Calculated properties

At the r2SCAN+rVV10 with HSE06 band edges level, Cmcm SrSn(111) on Pnma Ca3SiO(100) (remark: this method failed a lab check: a barrier's change between two metals on one substrate) shows an electron barrier of 0.78 eV and a hole barrier of -0.22 eV.
According to r2SCAN+rVV10 with HSE06 band edges, Pm-3m HfIr3(110) on Fm-3m CdO(100) (remark: this method failed a lab check: a barrier's change between two metals on one substrate) has an electron barrier of -1.15 eV and a hole barrier of 2.03 eV.